DFT results

Compound, Case, Functional, Remark, ³³S Fermi contact hyperfine coupling [MHz], ³³S anisotropic hf interaction constant b (A_parallel = a_iso + 2b) [MHz]
alpha-quartz SiO2, "Ga_{Si}-S_{O} pair, charge +2, spin 1/2, about C1 symmetry, nucleus: S with 1 O at 1.58 Å and 1 Si at 2.35 Å, part of the defect and with the most spin", r2SCAN on HSE06 geometries, the isotropic part lacks core polarization, 73.4, 77.8
ZnO, "S_{O}-S_{O} pair, charge +1, spin 1/2, about Cs symmetry, nucleus: S with 4 Zn at 2.27 to 2.34 Å, part of the defect and with the most spin, mean of 2 alike", DD-PBE0 on HSE06 geometries, this charge is never the stable one; the isotropic part lacks core polarization, 29.7, 38.0